Simulation summary

## amorphous indium-zinc oxide (1:5 In:Zn), O atom (bonded to 1 In and 2 Zn; 3.05 Å from the defect) at interstitial H (charge -1; as a hydroxyl; nearest metals Zn at 2.3 Å, Zn at 2.5 Å, Zn at 2.5 Å, Zn at 2.5 Å and In at 2.8 Å)
r2SCAN results
remark: not checked against measurements; a learned potential made the glass; it may ionize in a larger cell; metals trap two of the electrons, and in HSE06 such forms are almost never as stable as charge +1; includes a lasting rearrangement of the glass; without the cell's charged background, about 0.2 eV higher per unit of positive charge; with the core hole its sign may differ
initial-state oxygen 1s core-electron binding energy minus its mean value in the film without defects: -0.43 eV
O 1s BE shift (initial state only, same atom, defective minus pristine): 0.19 eV

## amorphous In-Ga-Zn oxide (In:Ga:Zn = 1:3:6), O atom (bonded to 2 Ga and 1 Zn; 2.57 Å from the defect) at an O vacancy holding one H (charge +1; as H on metal; the missing O was bonded to 1 Ga and 3 Zn; nearest metals Zn at 1.7 Å, Zn at 2.1 Å, Ga at 2.7 Å, Zn at 2.7 Å and Ga at 3.5 Å)
r2SCAN results
remark: not checked against measurements; a learned potential made the glass; without the cell's charged background, about 0.2 eV higher per unit of positive charge; with the core hole its sign may differ
initial-state oxygen 1s core-electron binding energy minus its mean value in the film without defects: 0.18 eV
O 1s BE shift (initial state only, same atom, defective minus pristine): -0.12 eV

## amorphous multicomponent oxide with In, Ga and Zn cations in a mole ratio of 3:1:1, O atom (bonded to 3 In and 1 Zn; 3.84 Å from the defect) at an O vacancy holding one H (charge +1; as H on metal; the missing O was bonded to 2 In and 2 Zn; nearest metals Zn at 1.9 Å, Zn at 1.9 Å, In at 2.1 Å, In at 2.5 Å and Zn at 3.7 Å)
r2SCAN results
remark: not checked against measurements; a learned potential made the glass; without the cell's charged background, about 0.2 eV higher per unit of positive charge; with the core hole its sign may differ
initial-state oxygen 1s core-electron binding energy minus its mean value in the film without defects: 0.38 eV
O 1s BE shift (initial state only, same atom, defective minus pristine): -0.01 eV

## amorphous indium-gallium oxide (3:1 In:Ga), O atom (bonded to 2 In and 1 Ga; 2.21 Å from the defect) at an O vacancy holding two H (charge +2; as one H on metal and a hydroxyl; the missing O was bonded to 2 In and 2 Ga; nearest metals Ga at 1.8 Å, In at 2.4 Å, Ga at 2.4 Å, In at 2.4 Å and Ga at 3.4 Å)
r2SCAN results
remark: not checked against measurements; a learned potential made the glass; without the cell's charged background, about 0.2 eV higher per unit of positive charge; with the core hole its sign may differ
initial-state oxygen 1s core-electron binding energy minus its mean value in the film without defects: 0.17 eV
O 1s BE shift (initial state only, same atom, defective minus pristine): 0.48 eV